compound  symmetry  case  theory  remark  result
CrCs2O3  Cmce  -  r2SCAN+U  -  net spin moment 0.00 μB/atom
LiAlTe2  P21/c  -  r2SCAN+rVV10  -  volume per atom 28.2 Å³/atom
Ba2WMoO6  Fm-3m  no spin  r²SCAN  -  mass density 8.16 g/cm^3; E_coh 6.09 eV per atom; total DOS at the Fermi energy 0.455 per eV per atom
sulvanite-type Cu3TaSe4  P-43m  -  GGA-PBE  -  formation enthalpy -0.52 eV per atom
BaMn2Bi2  I4/mmm  -  r²SCAN  -  formation enthalpy -0.55 eV per atom
CoTl2I4  P2_1/m  -  r2SCAN+U+rVV10  -  mass density 5.99 g/cm^3; energy above the convex hull of competing phases -1 meV per atom
Gd8O5N4H2  R-3m  -  r²SCAN  -  largest local moment 6.88 μB
ReWO4  P2/c  -  r²SCAN  -  centre of gravity of the occupied O p-orbital PDOS -5.83 eV
indium selenide bromide  R3m  -  GGA-PBE  -  net spin moment 0.00 μB/atom
Ca5S4Br2  P-3m1  -  r2SCAN+rVV10  -  volume per atom 25.2 Å³/atom
KCoMn2O6  Cmcm  -  r2SCAN+U  the magnetic order is undecided  largest local moment 2.66 μB; saturation magnetization 0.52 T; magnetic energy difference ΔE = E_other − EFM (lowest-energy other order) 0.0 meV per magnetic atom
Rh2LaSi2  I4/mmm  -  GGA-PBE  -  formation enthalpy -1.07 eV per atom